Simulation summary

Task: estimate the SOGGA result for SnGe3O8 in R-3.
Answer: atomic volume 9.3 Å³/atom